Calculated properties

r2SCAN predicts that Li-Ti codoped zincblende GaN with 2.08% and 4.17% of the cations replaced, respectively (stress-free, Ga₄₅Ti₂LiN₄₈ SQS supercell, one configuration) (remark: the same calculation in HSE06 missed its lab check) has a computed bandgap (counting any defect levels) of 1.86 eV.
HSE06 predicts that a Si-for-B substitution next to a Be-for-B substitution in h-boron nitride (P6₃/mmc) (at the measured lattice, charge -1, spin 1/2, about C1 symmetry, nucleus: B with 3 N at 1.40 to 1.47 Å, 2.54 Å from the atom with the most spin) (remark: this charge is never the stable one; in a test radical the isotropic part was over 25% off the all-electron value) has a smallest-magnitude ¹¹B A-tensor principal component of 1.21 MHz, a ¹¹B principal hyperfine component A_2 (intermediate in magnitude) of -1.66 MHz, a ¹¹B principal hyperfine component A_zz (largest in magnitude) of -3.39 MHz and a core contribution to A_iso(¹¹B) of -1.00 MHz.
HSE06 predicts that Cd on Zr's site in PbZrO3 (Pbam) (with the pure elements as reservoirs) (remark: a hybrid suits this metal reservoir poorly; not checked against measurements) has a defect formation energy with E_F halfway between the VBM and CBM of 7.43 eV, a ground-state defect charge for E_F − E_V = E_g/2 of -2 e, a formation energy at the VBM for charge state 0 of 10.03 eV and a formation energy at the VBM for charge state -2 of 11.35 eV.
HISS predicts that F occupying the oxygen site in a-InGaZnO₄ (parent site O, CN = 3: Ga (1.86 Å), Zn (1.97 Å), In (2.21 Å)) (remark: a learned potential made the glass; not checked against measurements; one site in one model; one of its charges may have a lower form; includes a lasting rearrangement of the glass) has a charge-state transition level (-/+) under the CBM of -0.79 eV.
r2SCAN+rVV10 gives the reaction OH(surface) + 1/2 Br2(g) → Br(surface) + 1/2 O2(g) + 1/2 H2(g) on restructured, hydroxylated tetragonal-phase SrTiO₃(001) slab, SrO-terminated, with OH bridging pairs of Sr and lattice OH, 3.3 OH per square nanometre swapped for Br (surface unit cell of 1.21 nm²) (remark: not checked against measurements) an average reaction energy from zero to this coverage of 0.89 eV.
LAK on r2SCAN geometries gives an O atom (bonded to 3 In and 1 Ga; to 2 In and 1 Ga without the defect; 2.34 Å from the defect) at an O vacancy with one H 4.3 Å away (charge -1; as H on metal; the missing O was bonded to 2 In and 1 Ga; the metals nearest to the vacant site are In at 1.8 Å, In at 2.0 Å, In at 2.2 Å, In at 2.3 Å and In at 3.8 Å) in amorphous In-Ga-O with In:Ga = 2:1 (remark: such values missed their lab check; a learned potential made the glass; it may ionize in a larger cell; metals trap two of the electrons, and in HSE06 such forms are almost never as stable as charge +1; the sign means little, as η is near 1) an oxygen-17 quadrupolar coupling C_Q of -2.63 MHz.
PBEsol on HSE06 geometries predicts that a Mn-for-Hf substitution in tetragonal hafnium silicate (I4₁/amd) (charge -2, spin 5/2, about D2d symmetry, nucleus: O with 1 Si at 1.60 Å, 1 Hf at 2.15 Å and 1 Mn at 2.17 Å, 2.17 Å from the atom with the most spin, mean of 4 alike) has an a_iso(¹⁷O) of -9.48 MHz, an anisotropic ¹⁷O hyperfine coupling constant b (A∥ = a + 2b) of -1.14 MHz, an electric quadrupole interaction constant eQV_zz/h of O-17 of -2.46 MHz and a net spin within the atom's Voronoi cell of 0.048 electrons.
ωB97M-V//ωB97X-D3(BJ) gives gaseous Fe(C2Me2)(CO)4 (name: (2-butyne)tetracarbonyliron) (remark: not checked against measurements) a VDE (fragmented anion, loosely held together) of 2.69 eV.
LAK on r2SCAN geometries gives an O atom (bonded to 3 In and 1 Zn; 3.59 Å from the defect) at an O vacancy (charge +2; the missing O was bonded to 1 Ga and 3 Zn; nearest metals Zn at 2.4 Å, Zn at 2.5 Å, Zn at 2.6 Å, Ga at 2.7 Å and In at 3.1 Å) in amorphous In-Ga-Zn oxide (In:Ga:Zn = 3:2:1) (remark: such values missed their lab check; a learned potential made the glass) an oxygen-17 quadrupolar coupling C_Q of 1.91 MHz.
binary-encounter-Bethe (BEB) theory on Hartree-Fock orbitals with an ωB97M-V threshold gives gaseous TiOI (name: iodooxotitanium) (remark: not checked against measurements; its ionization threshold is unsure) a total electron-impact ionization cross section at 10 eV of 0.0677 Å².
r2SCAN + T-matrix and Boltzmann transport gives interstitial Fe in AlSb (F-43m) (charge +1, 3 unpaired electrons, no free-carrier scattering) (remark: this method missed its lab check on dopants that give free carriers; the defect's scattering is probably a little low; leaves out scattering by the defect's spin or reorientation) a κ_L at 300 K with 1 × 10¹⁷ defects/cm³ of 62.7 W/(m·K), a κ_lat(300 K) at a defect concentration of 1×10¹⁸ cm⁻³ of 61.8 W/(m·K), a κ_ph (T = 300 K, n_def = 1 × 10¹⁹ cm⁻³) of 54.5 W/(m·K), a lattice heat conductivity for 1 × 10²⁰ defects per cubic centimetre at 300 K of 31.7 W/(m·K) and a lattice part of the thermal conductivity at 300 K with 1 × 10²¹ defects per cm³ of 12.3 W/(m·K).
LAK on r2SCAN geometries predicts that an O atom (bonded to 3 In and 1 Zn; 3.91 Å from the defect) at an O vacancy with one H 3.5 Å away (charge -1; as H on metal; the missing O was bonded to 2 In and 1 Ga; the metals nearest to the vacant site are In at 1.7 Å, In at 1.8 Å, In at 2.1 Å, In at 3.0 Å and In at 3.6 Å) in amorphous In-Ga-Zn-O (In:Ga:Zn = 4:1:1) (remark: such values missed their lab check; a learned potential made the glass; it may ionize in a larger cell; metals trap two of the electrons, and in HSE06 such forms are almost never as stable as charge +1) has an oxygen-17 quadrupolar coupling C_Q of 2.19 MHz.